Computed values

Nb5S4(101) surface [I4/m], 6.2 Å film | r2SCAN+SOC | work function 3.70 eV
MnFe2PtNi2(110) surface [P4mm], 3.7 Å film | N12 (remark: not the ground state) | work function 4.45 eV
Pt4Ni(110) surface [I4/m], 8.6 Å film | DFT-PBEsol | work function 5.48 eV
Mg3Pt7 [C2/m], (100) surface, 6.9 Å film | DFT-PBEsol | work function 4.17 eV
PdAg5 [Cmmm], (100) surface, 4.0 Å film | DFT-r2SCAN | work function 4.49 eV
Sc2IrCo [Fm-3m], (110) surface, 11.1 Å film | optB88-vdW (remark: doubtful) | work function 3.57 eV
Hf2CrN3(001) surface [Immm], 13.8 Å film | DFT-PBEsol | work function 3.57 eV
TaW2(001) surface [C2/m], 12.1 Å film | N12 | work function 3.49 eV
CaY3(0001) surface [P63/mmc], 11.4 Å film | MGGAC | work function 3.24 eV
MgSc2Hf(110) surface [P4/mmm], 4.5 Å film | r2SCAN+SOC | work function 3.34 eV
Ag5SnSe6(010) surface [C2/m], 11.6 Å film | DFT-PBEsol | work function 4.87 eV
Ta2Sn(101) surface [I4/mmm], 9.8 Å film | TM | work function 3.44 eV
Zr4NiGa(101) surface [P4/mcc], 6.1 Å film | DFT-PBEsol | work function 3.71 eV
Ba2Rh(11-20) surface [P-3m1], 4.4 Å film | DFT-PBEsol | work function 2.07 eV
AgAl(100) surface [C2/m], 4.1 Å film | DFT-r2SCAN | work function 4.32 eV
Zr3IrGa5(10-10) surface [P-62m], 23.0 Å film | DFT-r2SCAN | work function 3.59 eV